PBEsol run on Pd diffusing along the Σ11 (113)[11̄0] STGB of fcc Ir (remark: the same calculation in r2SCAN missed its lab check) finished: substitutional palladium energy relative to the most stable palladium state there = 0.00 eV, energy of the Pd_Ir–V_Ir pair relative to the most stable Pd state there = 1.49 eV